At the PBE level, a neutral Bi-on-Tl antisite in TlBiSe2 (R-3m) (28-atom cell, from the pure elements) (remark: doubtful: it includes the strain energy of another functional's geometry) shows a defect formation energy of 0.84 eV.